Simulation summary

We ran PBE on Hf$_{3}$Mn$_{2}$Ga$_{3}$ (P6$_{3}$/mcm, #193) and found that its ΔE$_{f}$ is -0.33 eV/atom.

When TaSbSe$_{5}$ (I4mm, #107) is calculated with r²SCAN (remark: doubtful: it includes the strain energy of another functional's geometry), the ΔE$_{f}$ is 0.03 eV/atom.